DFT (r2SCAN) gives Os on In's site in bixbyite In2O3 (Ia-3) (in its lowest form at each charge) (remark: its two charges lie on unlike sites or axes; not checked against measurements) an E(3+/2+) - E_VBM of 0.10 eV, a dε(+3/+2)/dP, referenced to the VBM of -23 meV/GPa and a shift per unit pressure of the (+3/+2) trap depth measured from the conduction band edge, EC − ET of 56 meV/GPa. DFT (r2SCAN) predicts that an O atom (bonded to 4 Zn; 3.61 Å from the defect) at an O vacancy holding one H (charge +1; as H on metal; the missing O was bonded to 1 In and 4 Zn; nearest metals Zn at 1.8 Å, Zn at 2.2 Å, In at 2.2 Å, Zn at 2.6 Å and Zn at 2.7 Å) in indium zinc oxide (amorphous, 1 In per 5 Zn) (remark: such values missed their lab check; a learned potential made the glass) has an oxygen-17 quadrupolar coupling C_Q of 3.21 MHz and a quadrupolar asymmetry of 0.68.